DFT results

At the GGA-PBEsol level, Li4Fe3NiO8 (lithium iron nickel oxide) in #166 ((0001) in-plane biaxial strain of -1.2%) (remark: doubtful) shows a DOS near E_F (about ±0.4 eV) of 0.631 states/eV per atom, a spin polarisation of the electronic states near the Fermi level of -59.49 % and a strain energy E_s of 2.524 meV/atom.

According to HSEsol, a two-dimensional crystal of S2Si has an ionization energy of 6.23 eV.

According to LDA, C15b Laves phase Cu4MgSn (uniaxially strained by +1% along [110]) has a DOS near E_F (about ±0.2 eV) of 0.148 states/eV per atom.

At the LDA level, YScGaN3 (yttrium scandium gallium nitride) in #156 shows an effective mass of electrons of 0.36 mₑ.